Simulation summary

formula & symmetry & theory & result \\
\hline
SrCa2WO6 & R3 & r2SCAN+SOC & valence-band spin splitting 0.00 meV; CB split-off energy 0.47 eV; magnitude of the conduction-band spin splitting 150 meV \\
triclinic V₄O₃F₉ & No. 1 & HSE06 & calculated band-gap energy 2.61 eV \\
monoclinic La₄Ge₅Si₂ & No. 10 & r²SCAN & imaginary part of the dielectric constant due to interband transitions at 0.5 eV 61; imaginary part of the dielectric constant due to interband transitions at 0.75 eV 42; imaginary part of the dielectric constant due to interband transitions at 1 eV 36; imaginary part of the dielectric constant due to interband transitions at 1.25 eV 35; imaginary part of the dielectric constant due to interband transitions at 1.5 eV 28; imaginary part of the dielectric constant due to interband transitions at 2 eV 18 \\
tetragonal Ru₂CuZn₉ & No. 123 & r²SCAN & Ru-site Vzz -3.96 ×10²¹ V/m²; quadrupole asymmetry parameter for ruthenium 0.00; size of the Ru NMR quadrupolar coupling CQ 44.0 MHz; Ru NQR frequency ν_NQR (highest line) 13.2 MHz; Cu-site Vzz 0.35 ×10²¹ V/m²; quadrupole asymmetry parameter for copper 0.00 \\